amorphous solid Ti₇₂Si₁₈N₁₀, generated by melt quenching
functional: LDA on PBEsol geometries
remark: a learned potential made the glass
density of states at the Fermi level: 0.98 states/(eV atom)

nickel monoaluminide (Pm3̄m), suspended (111)-oriented film, 1.07 nm in thickness,, 13 atomic layers thick, Al-terminated top and bottom, top side covered with 7.1 ordered F adatoms per nm²
functional: RPBE on rescaled r2SCAN geometries
DOS at E_F per conductor atom: 0.449 states/(eV atom)

amorphous solid Ni₂Si, generated by melt quenching
functional: PBEsol
remark: a learned potential made the glass
density of states at the Fermi level: 0.51 states/(eV atom)
energy above the Pnma crystal: 0.142 eV/atom

ruthenium (P6₃/mmc), randomly distributed B interstitials, 12.0 defects per 100 lattice sites
functional: PBEsol
density of states at the Fermi level: 0.82 states/(eV atom)

nickel disilicide (Fm3̄m), random distribution of nickel vacancies, 12.1 defects per 100 lattice sites, i.e. 36% of the Ni sublattice
functional: PBEsol
density of states at the Fermi level: 0.32 states/(eV atom)

Ag (Fm-3m), free-standing 0.98 nm diameter [111] nanowire, 31 atoms per repeat
functional: PBEsol + non-self-consistent spin-orbit coupling on rescaled r2SCAN geometries
density of states at the Fermi level: 0.425 states/(eV atom)

WC (P-6m2), free-standing 0.44 nm thick (11-20) film, 3 atomic layers
functional: r2SCAN
remark: magnetic here, unlike the bulk, perhaps spuriously; functionals differ widely on its moments; another spin state competes
density of states at the Fermi level: 0.591 states/(eV atom)

cobalt disilicide (Fm3̄m), unsupported nanowire of diameter 0.85 nm with its axis along [100], made, 24 atoms per unit cell, composition Co₈Si₁₆
functional: RPBE on rescaled r2SCAN geometries
remark: functionals differ widely on its moments
density of states at the Fermi level: 0.469 states/(eV atom)